DFT results

Compound; Case; Method; Remark; Bond strength (BDE, 0 K) [eV]
gas-phase dissociation 1-C4H8 → CH3CH2CHCH + H; parent molecule: 1-butene; ωB97M-V//ωB97X-D3(BJ); not checked against measurements; 4.73
the gas-phase dissociation Rh(C5Me5)(CO) → Rh(C5Me5) + CO; -; ωB97M-V//ωB97X-D3(BJ); "not checked against measurements; far from the other functionals; a ground state's spin is unsure"; 1.86
gas-phase dissociation Sr(C5Me5)2 → Sr(C5Me5) + C5Me5; -; ωB97M-V//ωB97X-D3(BJ); not checked against measurements; 3.46
splitting of a free SnO(OH) molecule into neutral Sn(OH) and O fragments; -; B2GP-PLYP-D3(BJ)//ωB97X-D3(BJ); not checked against measurements; 3.45
Sn(SH) + SH dissociation channel of the isolated Sn(SH)2 molecule; -; B2GP-PLYP-D3(BJ)//ωB97X-D3(BJ); not checked against measurements; 3.11
the gas-phase dissociation SF5Cl → SF4Cl + F; -; CCSD(T)//ωB97X-D3(BJ); not checked against measurements; 4.02
splitting of a free IrI(CO)2 molecule into neutral Ir(CO)2 and I fragments; -; ωB97M-V//ωB97X-D3(BJ); "not checked against measurements; includes a large, rough spin-orbit shift"; 2.56
the gas-phase dissociation SF2Cl → SF2 + Cl; -; B2GP-PLYP-D3(BJ)//ωB97X-D3(BJ); not checked against measurements; 1.05
reaction InO(g) → In(g) + O(g); -; B2GP-PLYP-D3(BJ)//ωB97X-D3(BJ); not checked against measurements; 3.29
splitting of a free SnH2I molecule into neutral SnH2 and I fragments; -; r2SCAN-D4//ωB97X-D3(BJ); not checked against measurements; 1.92
the gas-phase dissociation RhH(PF3)3 → RhH(PF3)2 + PF3; -; r2SCAN-D4//ωB97X-D3(BJ); not checked against measurements; 1.85
the gas-phase dissociation SiF2(OH)2 → SiF(OH)2 + F; -; B2GP-PLYP-D3(BJ)//ωB97X-D3(BJ); not checked against measurements; 6.98
the gas-phase dissociation Sr(OH) → Sr + OH; -; B2GP-PLYP-D3(BJ)//ωB97X-D3(BJ); not checked against measurements; 4.05
gas-phase dissociation Si(O)Me → SiMe + O; -; CCSD(T)//ωB97X-D3(BJ); not checked against measurements; 6.07
gas-phase dissociation HfCp2F → HfCpF + Cp; -; r2SCAN-D4//ωB97X-D3(BJ); not checked against measurements; 4.46
the gas-phase dissociation Ir(thd)(CO) → Ir(CO) + thd; thd: 2,2,6,6-tetramethyl-3,5-heptanedionato; PBE0-D3(BJ)//ωB97X-D3(BJ); not checked against measurements; 3.70
splitting of a free GeClBr molecule into neutral GeCl and Br fragments; -; r2SCAN-D4//ωB97X-D3(BJ); not checked against measurements; 3.56
gas-phase dissociation Zr(allyl)Cl3 → ZrCl3 + allyl; -; B2GP-PLYP-D3(BJ)//ωB97X-D3(BJ); not checked against measurements; 2.85
gas-phase dissociation InH2(tBu) → InH2 + tBu; -; ωB97M-V//ωB97X-D3(BJ); not checked against measurements; 2.21
the gas-phase dissociation AlI3 → AlI2 + I; -; PBE0-D3(BJ)//ωB97X-D3(BJ); not checked against measurements; 3.28
gas-phase dissociation Nb(NtBu)H2 → Nb(NtBu)H + H; -; PBE0-D3(BJ)//ωB97X-D3(BJ); not checked against measurements; 2.83
reaction AgH(g) → Ag(g) + H(g); -; r2SCAN-D4//ωB97X-D3(BJ); not checked against measurements; 2.33
gas-phase dissociation InMe2(SH) → InMe(SH) + CH3; -; PBE0-D3(BJ)//ωB97X-D3(BJ); not checked against measurements; 2.57
the gas-phase dissociation IrF → Ir + F; -; PBE0-D3(BJ)//ωB97X-D3(BJ); "not checked against measurements; includes a large, rough spin-orbit shift"; 3.94